{"compound": "orthorhombic La3Au4In4", "space_group": "Immm", "method": "DFT (r2SCAN)", "shortest Au–In bond length [Å]": 2.81, "shortest La–Au bond length [Å]": 3.27}
{"compound": "tetragonal rubidium hexachlorotechnetate", "space_group": "I4/mmm", "method": "r²SCAN+rVV10", "shortest Tc–Cl bond length [Å]": 2.36, "shortest Rb–Cl bond length [Å]": 3.49}
{"compound": "Ba3Sc2PuO9", "space_group": "P-3m1", "method": "r²SCAN+U", "shortest Sc–O bond length [Å]": 2.03, "shortest Pu–O bond length [Å]": 2.06, "shortest Ba–O bond length [Å]": 2.88}
{"compound": "NaSiBO4", "space_group": "P63", "method": "DFT (r2SCAN)", "shortest B–O bond length [Å]": 1.46, "shortest Si–O bond length [Å]": 1.62, "shortest Na–O bond length [Å]": 2.24}
{"compound": "monoclinic Ga2TeSeS", "space_group": "Cc", "method": "r²SCAN+rVV10", "shortest Ga–S bond length [Å]": 2.22, "shortest Ga–Se bond length [Å]": 2.46, "shortest Ga–Te bond length [Å]": 2.61}
{"compound": "Sc6Si2Bi", "space_group": "Immm", "method": "DFT (r2SCAN)", "Si–Si nearest-neighbor distance [Å]": 2.40, "shortest Sc–Si bond length [Å]": 2.68, "shortest Sc–Bi bond length [Å]": 3.03}
{"compound": "monoclinic K2Pd(CO3)2", "space_group": "C2/m", "method": "DFT (r2SCAN)", "shortest C–O bond length [Å]": 1.24, "shortest Pd–O bond length [Å]": 2.03, "shortest K–O bond length [Å]": 2.71}
{"compound": "BaGeSiS4", "space_group": "P21/m", "method": "r²SCAN+rVV10", "shortest Si–S bond length [Å]": 2.09, "shortest Ge–S bond length [Å]": 2.38, "shortest Ba–S bond length [Å]": 3.12}
{"compound": "tetragonal ZrGa2Al", "space_group": "P4/mmm", "method": "DFT (r2SCAN)", "shortest Ga–Al bond length [Å]": 2.87, "shortest Zr–Ga bond length [Å]": 2.87}
{"compound": "monoclinic KSnH", "space_group": "P21/m", "method": "r²SCAN+rVV10", "shortest Sn–H bond length [Å]": 1.81, "shortest K–H bond length [Å]": 2.68}
{"compound": "orthorhombic LaRhC2", "space_group": "Amm2", "method": "DFT (r2SCAN)", "C–C nearest-neighbor distance [Å]": 1.34, "shortest Rh–C bond length [Å]": 2.12, "shortest La–C bond length [Å]": 2.83}
{"compound": "KCrAlH6", "space_group": "P-6m2", "method": "DFT (r2SCAN)", "shortest Cr–H bond length [Å]": 1.68, "shortest Al–H bond length [Å]": 1.81, "shortest K–H bond length [Å]": 2.77}
{"compound": "rhombohedral Y4CuAg2Al", "space_group": "R-3m", "method": "DFT (r2SCAN)", "shortest Y–Cu bond length [Å]": 2.99, "shortest Y–Ag bond length [Å]": 3.04, "shortest Y–Al bond length [Å]": 3.15}
{"compound": "NdCr2B6", "space_group": "Immm", "method": "DFT (r2SCAN)", "B–B nearest-neighbor distance [Å]": 1.76, "shortest Cr–B bond length [Å]": 2.14, "shortest Nd–B bond length [Å]": 2.85}
{"compound": "tetragonal SrWNiP2", "space_group": "I-4m2", "method": "DFT (r2SCAN)", "shortest Ni–P bond length [Å]": 2.34, "shortest W–P bond length [Å]": 2.34, "shortest Sr–P bond length [Å]": 3.28}
{"compound": "monoclinic LiTl2USe4", "space_group": "P2/m", "method": "r²SCAN+rVV10", "shortest U–Se bond length [Å]": 2.66, "shortest Li–Se bond length [Å]": 2.74, "shortest Tl–Se bond length [Å]": 3.22}